formula, symmetry, theory, result, experimental value
Li8PuO6, R-3, r²SCAN shifted to the HSE06 gap, RI (long-wavelength limit) 1.74; high-frequency dielectric constant ε∞ 3.02; RI at 589 nm 1.76; long-wavelength Δn 0.060; Δn(589 nm) 0.067; νd 47, -
triclinic C6H18N4O7S2, P-1, r²SCAN+rVV10 shifted to the HSE06 gap, RI (long-wavelength limit) 1.62; high-frequency dielectric constant ε∞ 2.63; RI at 589 nm 1.64; long-wavelength Δn 0.063; Δn(589 nm) 0.067; νd 60, -
cubic Am2Sn2O7, Fd-3m, r²SCAN shifted to the HSE06 gap, RI (long-wavelength limit) 2.09; high-frequency dielectric constant ε∞ 4.36; RI at 589 nm 2.20; direct absorption edge (α = 1 μm⁻¹) 2.59 eV; computed optical absorption onset relative to Eg 0.09 eV; direct absorption edge (α = 10 μm⁻¹) 2.83 eV, -
tetragonal Rb3PaSe8, I-42m, r²SCAN+rVV10 shifted to the HSE06 gap, RI (long-wavelength limit) 2.34; high-frequency dielectric constant ε∞ 5.46; RI at 589 nm 2.66; long-wavelength Δn 0.354; Δn(589 nm) 0.400; direct absorption edge (α = 1 μm⁻¹) 2.28 eV, -
C26H38N6Ni, C2/m, r²SCAN+rVV10 shifted to the HSE06 gap, RI (long-wavelength limit) 1.64; high-frequency dielectric constant ε∞ 2.70; RI at 589 nm 1.67; long-wavelength Δn 0.063; Δn(589 nm) 0.069; νd 40, -
La3SiN4F, Pnma, r²SCAN shifted to the HSE06 gap, RI (long-wavelength limit) 2.45; high-frequency dielectric constant ε∞ 5.99; RI at 589 nm 2.56; long-wavelength Δn 0.079; Δn(589 nm) 0.089; νd 16, -
trigonal CsRbHfF6, P-31c, r²SCAN shifted to the HSE06 gap, RI (long-wavelength limit) 1.41; high-frequency dielectric constant ε∞ 1.98; RI at 589 nm 1.41; long-wavelength Δn 0.011; Δn(589 nm) 0.012; νd 88, -
Tl2Ca4O6(CO3), Imm2, r²SCAN shifted to the HSE06 gap, RI (long-wavelength limit) 1.99; high-frequency dielectric constant ε∞ 3.98; RI at 589 nm 2.06; long-wavelength Δn 0.031; Δn(589 nm) 0.031; direct absorption edge (α = 1 μm⁻¹) 3.83 eV, -
trigonal AgCdRhCl6, P-31c, r²SCAN shifted to the HSE06 gap, RI (long-wavelength limit) 2.11; high-frequency dielectric constant ε∞ 4.46; RI at 589 nm 2.23; long-wavelength Δn 0.010; Δn(589 nm) 0.002; νd 10, -
Ba2Ta2O7, Imma, r²SCAN shifted to the HSE06 gap, RI (long-wavelength limit) 2.06; high-frequency dielectric constant ε∞ 4.23; RI at 589 nm 2.11; long-wavelength Δn 0.039; Δn(589 nm) 0.044; νd 31, -
C13H23N3O3, P1, r²SCAN+rVV10 shifted to the HSE06 gap, RI (long-wavelength limit) 1.60; high-frequency dielectric constant ε∞ 2.55; RI at 589 nm 1.61; long-wavelength Δn 0.043; Δn(589 nm) 0.047; νd 55, -
trigonal CsSrNdBr6, P-31c, r²SCAN+rVV10 shifted to the HSE06 gap, RI (long-wavelength limit) 1.70; high-frequency dielectric constant ε∞ 2.88; RI at 589 nm 1.73; long-wavelength Δn 0.004; Δn(589 nm) 0.004; νd 31, -
orthorhombic Cs2MnPo2, Ibam, r²SCAN+rVV10 shifted to the HSE06 gap, RI (long-wavelength limit) 2.26; high-frequency dielectric constant ε∞ 5.11; RI at 589 nm 2.49; long-wavelength Δn 0.135; Δn(589 nm) 0.206; direct absorption edge (α = 1 μm⁻¹) 2.60 eV, -
isokite (CaMg(PO4)F), -, r²SCAN shifted to the HSE06 gap, RI (long-wavelength limit) 1.61; high-frequency dielectric constant ε∞ 2.58; RI at 589 nm 1.62; long-wavelength Δn 0.026; Δn(589 nm) 0.027; νd 82, "refractive index 1.594 (isokite, at 589 nm, monoclinic)"
orthorhombic Bi24O33(AsO4)2, P222, r²SCAN shifted to the HSE06 gap+SOC, RI (long-wavelength limit) 2.36; high-frequency dielectric constant ε∞ 5.55; RI at 589 nm 2.49; long-wavelength Δn 0.053; Δn(589 nm) 0.084; direct absorption edge (α = 1 μm⁻¹) 2.79 eV, -
tetragonal MgC2, P4_2/mnm, r²SCAN shifted to the HSE06 gap, RI (long-wavelength limit) 2.01; high-frequency dielectric constant ε∞ 4.05; RI at 589 nm 2.07; long-wavelength Δn 0.205; Δn(589 nm) 0.232; νd 25, -
cubic Cs2CaMnCl6, Fm-3m, r²SCAN+U+rVV10 shifted to the HSE06 gap, RI (long-wavelength limit) 1.71; high-frequency dielectric constant ε∞ 2.94; RI at 589 nm 1.74; νd 46; direct absorption edge (α = 1 μm⁻¹) 6.43 eV; computed optical absorption onset relative to Eg 0.68 eV, -
triclinic PbOsF7, P-1, r²SCAN+rVV10 shifted to the HSE06 gap, RI (long-wavelength limit) 1.78; high-frequency dielectric constant ε∞ 3.18; RI at 589 nm 1.81; long-wavelength Δn 0.020; Δn(589 nm) 0.021; νd 33, -
monoclinic Cs3LaTb2Te6, C2/m, r²SCAN+rVV10 shifted to the HSE06 gap, RI (long-wavelength limit) 2.45; high-frequency dielectric constant ε∞ 6.01; RI at 589 nm 2.74; long-wavelength Δn 0.114; Δn(589 nm) 0.211; direct absorption edge (α = 1 μm⁻¹) 2.71 eV, -
trigonal RbCr(SO4)2, P-3, r²SCAN+U shifted to the HSE06 gap, RI (long-wavelength limit) 1.65; high-frequency dielectric constant ε∞ 2.71; RI at 589 nm 1.67; long-wavelength Δn 0.003; Δn(589 nm) 0.003; νd 48, -
Sm3NS3, Pnma, r²SCAN shifted to the HSE06 gap, RI (long-wavelength limit) 2.54; high-frequency dielectric constant ε∞ 6.43; RI at 589 nm 2.72; long-wavelength Δn 0.017; Δn(589 nm) 0.015; direct absorption edge (α = 1 μm⁻¹) 2.66 eV, -
K4Nd3TbSe8, R-3m, r²SCAN+rVV10 shifted to the HSE06 gap, RI (long-wavelength limit) 2.30; high-frequency dielectric constant ε∞ 5.28; RI at 589 nm 2.46; long-wavelength Δn 0.138; Δn(589 nm) 0.195; direct absorption edge (α = 1 μm⁻¹) 3.22 eV, -
tetragonal Cd(BH4)2, P4_2nm, r²SCAN shifted to the HSE06 gap, RI (long-wavelength limit) 1.70; high-frequency dielectric constant ε∞ 2.90; RI at 589 nm 1.73; long-wavelength Δn 0.016; Δn(589 nm) 0.018; νd 35, -
gamma-PdCl2, P21/c, r²SCAN+rVV10 shifted to the HSE06 gap, RI (long-wavelength limit) 2.32; high-frequency dielectric constant ε∞ 5.39; RI at 589 nm 2.51; long-wavelength Δn 0.479; Δn(589 nm) 0.601; direct absorption edge (α = 1 μm⁻¹) 2.73 eV, "refractive index 2.5 (monoclinic, at 589 nm, greatest principal value)"